rev-vdW-DF2 predicts that Ru(C2H5)Cp(CO)2 adsorbed on Ru(10-15) precovered with 8.9 NH per nm² (1.69 nm² surface supercell) has a shortest adsorbate-surface Ru-Ru bond length of 2.76 angstrom, a nearest surface Ru distance from adsorbate C of 2.08 angstrom, a nearest surface Ru distance from adsorbate O of 2.23 angstrom, a length of the longest Ru-C bond within the adsorbed species of 2.35 angstrom, a max. C-C bond length (adsorbate) of 1.52 angstrom and a length of the longest C-O bond within the adsorbed species of 1.26 angstrom.